single Br atom inserted into amorphous Ru50Ta50, in one cell, at the highest saddle of the easiest endless path, with nearby atoms Ru 2.43, Ta 2.49, Ta 2.50, Ru 2.53, Ta 2.62, Ru 2.70, Ru 2.76 Å away, without zero-point energy | RPBE on rescaled r²SCAN geometries (remark: not checked against measurements; for H in metallic glasses such barriers are mostly above the measured ones; a learned potential made the glass) | per-atom permeation barrier relative to gaseous Br2: 4.33 eV
S on the Si site near the interface of Si4O5N2 on Si(001), at a depth of 2.9 Å in the Si from interface 1 | r²SCAN (remark: one site in one model; the same calculation in HSE06 missed its lab check) | thermodynamic transition level ε(+2/+1) relative to the Si valence band maximum: 0.00 eV | thermodynamic transition level ε(+1/0) relative to the Si valence band maximum: 0.65 eV
amorphous InGaO_x (In/Ga = 2/1), O atom (bonded to 3 In and 1 Ga at 1.96 to 2.29 Å), undefected host, quenched structure no. 3 | HSE06 on r²SCAN geometries (remark: such values missed their lab check; a learned potential made the glass) | ¹⁷O C_Q: -2.60 MHz
the reaction Ti(CH3)(NH3)Cp2* → Ti(NH3)Cp2* + CH3* on N/Ti-terminated TiN(100) | r²SCAN+rVV10//rev-vdW-DF2 (remark: this method puts whole depositions too far uphill) | reaction energy for separately adsorbed reactants and products: -0.17 eV
NH2 on As-dimer-terminated GaAs(100)-(2×2) with an H coverage of one per dimer, undissociated, 0.78 molecules/nm² | r²SCAN+rVV10 (remark: not checked against measurements; a self-trapped state could be lower; the gap nearly closes, so it's sensitive to the cell and method; at best metastable, as a reacted form is lower in r2SCAN+rVV10) | E_ads (negative for stable adsorption): -1.06 eV
Ru2Al3 (I4/mmm), Ag diffusion by exchange with a vacancy, substituting for Al, as a complex with a vacant Al site | optB86b-vdW on r²SCAN geometries (remark: not checked against measurements) | solute–vacancy binding enthalpy at 0 K (positive when the pair is bound): 0.18 eV
N-doped antipolar Pbca Hf0.5Zr0.5O2 (3.12% of anion sites) with charge-compensating vacancies on 1.56% of the O sites, film constrained in plane to the (111) net of the polar phase, biaxially strained by +2%, own lowest-energy orientation, alloy modeled by one Hf16Zr16O61N2 SQS | LDA (remark: not checked against measurements) | short lattice constant of the pseudocubic cell: 5.033 angstrom | intermediate pseudocubic lattice parameter: 5.063 angstrom | longest pseudocubic lattice parameter: 5.229 angstrom
amorphous Al2O3 with 7.2 OH groups/nm², surface Al atom (bonded to 5 O; 3.6 Å below the adsorbate-free surface's top heavy atom) beside intact adsorbed Ti(OiPr)4, adsorption density 0.45 nm⁻² | PBEsol ΔSCF on r²SCAN+rVV10 geometries (remark: its lab check passed, but had no case like this; one small patch, and a learned potential made the glass; the surface is metastable, as it has a lower form; a bond of the surface opens) | Al 2p3/2 BE shift from the substrate signal: 0.11 eV
gas-phase dissociation TaCl3(OiPr)2 → TaCl3(OiPr) + OiPr | B2GP-PLYP-D3(BJ)//ωB97X-D3(BJ) (remark: not checked against measurements) | ΔE_diss(0 K): 4.56 eV
tetragonal (P42/nmc) HfO2 co-doped with 12.5 at.% Al and 6.25 at.% Mo (cation basis), σ = 0, single SQS configuration, Hf26Al4Mo2O64 | PBEsol (remark: the same calculation in r2SCAN+rVV10 missed its lab check; the tetragonal cell is distorted, and is tetragonal only on average) | ⟨ε^S⟩, static relative permittivity: 30.4 | smallest eigenvalue of the static εr tensor at zero strain change: 19.3 | middle principal static relative permittivity at fixed strain: 31.9 | largest principal low-frequency dielectric constant, clamped (fixed strain): 40.0
Al8SbAs7 (F-43m), Cr_Al center, ordered alloy, 16e Wyckoff site, As3Sb1 coordination, average bond length 2.49 Å, chemical potentials of the pure elements | HSE06 (remark: a hybrid suits this metal reservoir poorly; not checked against measurements) | ΔHf (EF = E_VBM + Eg/2): 1.68 eV | most stable charge state with the Fermi level at midgap: 0.00 e | ΔEf(q = +1) with the Fermi energy at the VBM: 1.51 eV | ΔEf(q = 0) with the Fermi energy at the VBM: 1.68 eV | ΔEf(q = -1) with the Fermi energy at the VBM: 2.61 eV
amorphous GaZnO_x (Ga/Zn = 2/1), O atom (bonded to 2 Ga and 1 Zn; 2.98 Å from the defect) at an O vacancy holding one H (charge +1; as H on metal; the missing O was bonded to 3 Ga; nearest metals Ga at 1.7 Å, Ga at 2.1 Å, Ga at 3.0 Å, Ga at 3.0 Å and Zn at 3.1 Å) | r²SCAN (remark: such values missed their lab check; a learned potential made the glass) | ¹⁷O C_Q: 4.01 MHz | electric-field-gradient (EFG) asymmetry η: 0.63
product complex for the gas-phase ligand-exchange reaction Ga(C2H5)(CH3)2 + Zn(C2H5)2 → Ga(C2H5)2(CH3) + Zn(C2H5)(CH3), spin multiplicity 1 | ωB97X-D3(BJ) | d(Zn–C) for the bond formed by the reaction: 2.00 angstrom | Zn–C Mayer BO (bond made in the reaction): 0.95
Si–Ge bond oxidation in SiH2(GeH3)-GeH3 (SiGe cluster model) by aqueous H2O2, one-step oxidation, [etchant] = 1 M, 4 extra explicit H2O | r²SCAN-D4/SMD//B3LYP-D4 (remark: this method missed its lab check; the change with temperature is unreliable; ωB97M-V's barriers for Ge and SiGe are far above those from measured etch rates) | log10 k (Eyring, per bond, k in s⁻¹, 80 °C, 1 M etchant): -0.8
the gas-phase protolysis Mo(OH)2F4 + H2O → Mo(OH)3F3 + HF | CCSD(T)//ωB97X-D3(BJ) (remark: the same calculation in ωB97M-V missed its lab check on transition metals' reaction enthalpies) | H(products) − H(reactants) at 298 K: 11.2 kJ/mol
a 2-atom Zn cluster on monolayer 1T-PtSe2, unreacted with the surface | rev-vdW-DF2 (remark: the same calculation in r2SCAN+rVV10 missed its lab check) | energy of the heaped or upright form relative to the flat-lying form: 0.21 eV
wurtzite gallium(III) nitride, Mn_Ga-B_Ga, charge +2, spin 1, about Cs symmetry, nucleus: N with 1 Mn at 1.69 Å and 2 Ga at 2.00 Å, 1.69 Å from the atom with the most spin | PBEsol on HSE06 geometries | isotropic hyperfine parameter A_iso of ¹⁴N: -1.32 MHz | dipolar hyperfine coupling T of ¹⁴N (A∥ = A_iso + 2T): -1.43 MHz | CQ(¹⁴N): 0.41 MHz | spin-up minus spin-down electron count in the atom's Voronoi cell: 0.042 electrons
the gas-phase protolysis BBrI2 + HI → BI3 + HBr | r²SCAN-D4//ωB97X-D3(BJ) | H(products) − H(reactants) at 298 K: 14.6 kJ/mol
amorphous oxide with a metal composition of In:Ga:Zn = 2:1:3, O atom (of a hydroxyl; neighbours In at 2.16 Å (which has 6 O), In at 2.20 Å (6 O), In at 2.36 Å (6 O); H at 0.975 Å; 0.98 Å from the defect) at interstitial H (charge +1; as a hydroxyl; nearest metals In at 2.5 Å, Zn at 2.6 Å, In at 2.6 Å, Zn at 2.7 Å and Zn at 2.8 Å), 1 eV smearing, energy calibration from the experimental ZnO peak position | r²SCAN with a full core hole (remark: not checked against measurements; a learned potential made the glass) | σ_peak (O K-edge absorption, 1st of 3 peaks): 1.22 Mb | O K-edge absorption cross section at the 2nd of 3 peaks: 0.89 Mb | oxygen K-edge X-ray absorption cross section at peak 3 of 3: 0.87 Mb
the transition state of the gas-phase protolysis Ir(cod)Cp + N2H4 → Ir(NH2NH)(cod) + CpH, singlet path; cod: 1,5-cyclooctadiene | ωB97X-D3(BJ) | H-C distance (forming bond): 1.21 angstrom | Mayer bond order of the developing hydrogen–carbon bond: 0.69
HZO (Pc), H_i-W_Hf, overall spin moment 2 μB when the defect charge is -1, 1 μB when it is -2, metastable arrangement when it is -2 | HSE06 (remark: such values missed their lab check) | Franck–Condon relaxation energy in charge state -1 after a vertical transition from charge state -2: 1.25 eV | Huang–Rhys factor for lattice relaxation after the charge-state change -2 → -1, evaluated in charge state -1: 55 | effective vibrational energy ħΩ of the charge -1 state along the -1/-2 configuration coordinate: 19 meV | Franck–Condon relaxation energy in charge state -2 after a vertical transition from charge state -1: 1.10 eV | Huang–Rhys factor for lattice relaxation after the charge-state change -1 → -2, evaluated in charge state -2: 45 | effective vibrational energy ħΩ of the charge -2 state along the -1/-2 configuration coordinate: 19 meV
entrance-channel complex for gas-phase formation of CH3N(CH3)SiH2SiH2Cl from SiH3N(CH3)2 and SiHCl by insertion, spin multiplicity 1 | PW6B95-D3(BJ)//ωB97X-D3(BJ) (remark: not checked against measurements) | relative enthalpy ΔH at 298 K (isolated reactants taken as zero): -109.6 kJ/mol
the gas-phase dissociation Sn(Me-amd)2⁻ (rearranged) → Sn(Me-amd) + Me-amd⁻, Me-amd: N,N'-dimethylacetamidinato | ωB97M-V//ωB97X-D3(BJ) (remark: not checked against measurements; the ion is at best metastable; a dipole-bound anion wouldn't show in this basis) | fragmentation energy at 0 K: 1.39 eV
ruthenium monosilicide (Pm-3m), Co_Si center | r²SCAN (remark: a structure wasn't relaxed in its final electronic state) | Bader charge on Co: 0.38 e | local magnetic moment on Co: 1.95 μ_B | Ω_rel: -1.0 Å3 | nearest Co–Ru separation: 2.57 angstrom | nearest Co–Si separation: 2.86 angstrom